When Rh₅Y₄Ca(110) (P4/mmm, tetragonal) (7.2 Å film) is calculated with r²SCAN, the density of states N(E) averaged over approximately E_F ± 0.2 eV is 0.670 states/eV per atom.

When Sn₅GaMg₄(110) (P4/mmm, tetragonal) (4.7 Å film) is calculated with r²SCAN+D3(BJ)-ATM, the density of states N(E) averaged over approximately E_F ± 0.2 eV is 0.381 states/eV per atom.